[MVS] alpha-CdP2, +2% biaxial strain in the (100) plane, other dimensions held: computed Eg = 1.76 eV [experimental value: unstrained CdP2 (phase not stated): band gap = 2.02 eV]
[DFT-PBEsol] Ba2LuRuO6 (No. 225), started as Fm-3m: computed Eg = 0.00 eV
[r²SCAN+D3(BJ)] Cd2SO4 (P2/c): computed Eg = 2.05 eV
[PET-OMAD-S (machine-learned potential)] RhPdAs (No. 189), -1% uniaxial strain along [0001]: cell volume per atom = 14.6 Å3/atom